According to DFT-PBEsol, a sheet of HfSnS2SeTe (remark: doubtful: it includes the strain energy of another functional's geometry) has a mixing energy relative to isostructural Sn2S2SeTe and Hf2S2SeTe sheets of 18.83 meV per atom.